bare NiSi(010), in the setting Pnma, whose b is the shortest axis, O atom (bonded to 2 Si of the surface) of reacted NO (split into N (on Ni and Si) and O (on Si)), coverage 0.89 per nm²
functional: r2SCAN on r2SCAN+rVV10 geometries
remark: the thin slab distorts; the surface is metastable, as it has a lower form; other products may be lower
ground-state QTAIM charge of O: -1.60 e
atoms-in-molecules (AIM) charge on O with the core vacancy present and its charge counted: -0.98 e
extra electrons in the adsorbate's Bader volumes with the core hole relative to the ground state (overestimate of charge transfer): 0.41

wurtzite GaN:O with 6.25% anion-site substitution and 2.08% of cation sites vacant for charge compensation, Ga47N45O3 supercell, cell shape and volume relaxed to zero stress
functional: DFT-LDA
remark: not checked against measurements
unit-cell edge length a: 3.154 Å
c-axis lattice parameter: 5.133 Å

SiH3CH3(ads) → SiH2CH3(ads) + H(ads) on Si-terminated PtSi(011) (axes b < a < c)
functional: rev-vdW-DF2
d(Si–H) at the transition state for the bond being cleaved: 1.71 Å
modulus of the imaginary harmonic frequency of the transition structure on a rigid slab: 226 1/cm
transition-state net Bader charge of the adsorbate: -0.13 e
ΔZPE‡ (forward): -0.04 eV

Ga2O3 with an amorphous structure, O atom (bonded to 3 Ga at 1.89 to 1.93 Å), defect-free, melt-quenched sample 3
functional: LAK on r2SCAN geometries
remark: such values missed their lab check; a learned potential made the glass
C_Q(¹⁷O): 5.77 MHz

SiH(NMe2)3 adsorbed on amorphous SiO2 with 4.1 Si-CH3 per nm², adsorbed as the whole molecule, 0.69 per square nanometre
functional: r2SCAN+rVV10
remark: one small patch, and a learned potential made the glass
shortest adsorbate-surface H(ads)···O(surf) contact (non-bonded): 2.50 Å

hydrogen-terminated (100) surface of Si0.5Ge0.5 in the 2×1 reconstruction, each dimer atom singly capped, following adsorption of 3.3 oxygen atoms per square nanometer, reaction O(g) → O(surface), 1.23 nm² surface cell
functional: HSE06//r2SCAN+rVV10
remark: r2SCAN+rVV10 missed its lab check on metals; a rebuilt layer, which a real surface needn't reach; one random arrangement of the alloy
mean differential reaction energy over the range from zero to this coverage: -6.36 eV

(0001) slab in vacuum with 2 cation layers cleaved from bulk wurtzite ZnO (space group P6_3mc), 2×2 in-plane cell, positive termination decorated with F⁻ and negative termination with H⁺, 2 of each per 36 Å²
functional: r2SCAN+rVV10
remark: not checked against measurements
surface stress along the 6.46 Å cell edge (tensile positive): 0.82 N/m
surface stress in the in-plane direction orthogonal to the 6.46 Å edge of the surface cell (positive values tensile): 0.75 N/m
magnitude of the surface shear stress along the 6.46 Å cell edge: 0.07 N/m

gaseous In(MeCp)Me, name: methyl(methylcyclopentadienyl)indium
functional: binary-encounter-Bethe (BEB) theory on Hartree-Fock orbitals with an ωB97M-V threshold
remark: not checked against measurements
total ionisation cross section σ_ion for 50 eV electrons: 20.2 Å²
total ionisation cross section σ_ion for 70 eV electrons: 21.2 Å²
total ionisation cross section σ_ion for 100 eV electrons: 20.5 Å²
total ionisation cross section σ_ion for 200 eV electrons: 16.2 Å²
total ionisation cross section σ_ion for 500 eV electrons: 9.59 Å²
total ionisation cross section σ_ion for 1000 eV electrons: 5.85 Å²

reaction Si2H6* → 2 SiH3* on Si-terminated CoSi2(111) precovered with 16.1 Si per nm², surface cell area 1.12 nm²
functional: r2SCAN+rVV10//rev-vdW-DF2
remark: not checked against measurements
ΔE_r (each adsorbed species calculated separately): -1.41 eV

beta-Si3N4, As_{N}, N site, CN = 3 (Si), d_avg = 1.74 Å, M = 1 μB (q = +1), 0 μB (q = 0), metastable at q = +1
functional: DD-r2SCAN
remark: one charge is never the lowest (negative U); such values missed their lab check
lattice relaxation energy in charge state +1, starting from the relaxed structure of charge state 0: 1.01 eV
dimensionless Huang–Rhys coupling constant S for the defect relaxing in charge state +1 from its charge 0 geometry: 21
ħΩ (charge +1, +1/0 configuration coordinate): 42 meV
lattice relaxation energy in charge state 0, starting from the relaxed structure of charge state +1: 1.55 eV
dimensionless Huang–Rhys coupling constant S for the defect relaxing in charge state 0 from its charge +1 geometry: 29
ħΩ (charge 0, +1/0 configuration coordinate): 48 meV

gas-phase reaction Mo(iPr-amd)3 + H2 → MoH(iPr-amd)2 + HiPr-amd, iPr-amd: N,N'-diisopropylacetamidinato
functional: transition-state theory on ωB97M(2)//PBE0-D3(BJ)
remark: not checked against measurements; the saddle lies below the separated products; oxidative addition wasn't searched
log10 of the reaction frequency per molecule (s⁻¹) in 100 Pa of co-reactant at 200 °C: -8.5
log10 of the reaction frequency per molecule (s⁻¹) in 100 Pa of co-reactant at 300 °C: -6.3
log10 of the reaction frequency per molecule (s⁻¹) in 100 Pa of co-reactant at 400 °C: -4.8

trigonal Ni2Al3 [P-3m1, no. 164], Ni_{Al}, Wyckoff position 1a of Al
functional: RPBE + dilute-defect thermodynamics
remark: not checked against measurements
effective defect formation energy in the stoichiometric compound at low temperature: 2.52 eV

In2O3 with an amorphous structure, In atom (bonded to 5 O; 3.64 Å from the defect) at an O vacancy (charge +2; the missing O was bonded to 3 In; nearest metals In at 2.2 Å, In at 2.4 Å, In at 2.6 Å, In at 3.2 Å and In at 3.6 Å)
functional: LAK on r2SCAN geometries
remark: such values missed their lab check, which had only other elements; a learned potential made the glass
¹¹⁵In nuclear quadrupole coupling constant (C_Q): -229 MHz

slab of AlN(0001) with NH3 on one quarter of the topmost Al atoms and NH2 on all the others, etch step *Al + *NH2 + HCl(g) → *Al-Cl + NH3(g) (HCl turning NH2 into NH3), 1.00 nm² surface cell
functional: r2SCAN+rVV10
remark: not checked against measurements; a better way to the gas may need less; a higher saddle may lie on the way; a lower path may exist; other bonds change too; the polar slab has an unscreened field; the saddle covers only a later part of the step; the saddle may be that of another motion
overall activation energy (maximum energy rise from any state to any later state, desorption included): 2.15 eV

CuAl2(001) surface reaction Al(CH3)2Cl* → Al(CH3)2* + Cl* (θ phase, Al-terminated slab, 21.9 at./nm² of preadsorbed Cu), surface cell area 1.46 nm²
functional: harmonic transition-state theory on rev-vdW-DF2
remark: this method missed its lab check on clean surfaces' barriers; the surface itself rearranges; the layer rearranges into a lower form than its reference; an adsorbed state may be short-lived; the layer has a lower arrangement that the search missed; the barrier may be too high, as the path starts above the reactants' lowest state; counts from the reactant's rearranged layer; the top may be too high, as its layer is in a higher form than the reactant's; the layer is metastable
log10(k_rev/s⁻¹) at 300 °C, per site at unit coverages: 4.6

diamond cubic Si [Fd-3m], interstitial Zr, in its lowest form at each charge
functional: HSE06 hybrid DFT
remark: the spin is unsure
hydrostatic strain-induced shift in formation energy for charge state q = +1 at ΔV/V = -1.5%, with E_F at the valence band maximum: 148 meV
hydrostatic strain-induced shift in formation energy for charge state q = +1 at ΔV/V = +1.5%, with E_F at the valence band maximum: -141 meV
formation energy relative to the unstrained crystal at -2% biaxial strain in the (001) plane, most stable orientation, defect charge +1, Fermi energy at the valence band edge: 348 meV
formation energy relative to the unstrained crystal at +2% biaxial strain in the (001) plane, most stable orientation, defect charge +1, Fermi energy at the valence band edge: -62 meV
strain-induced shift in formation energy for the lowest-energy defect orientation, uniaxial stress along [110], -1% strain, q = +1, E_F = E_VBM: 128 meV
strain-induced shift in formation energy for the lowest-energy defect orientation, uniaxial stress along [110], +1% strain, q = +1, E_F = E_VBM: -19 meV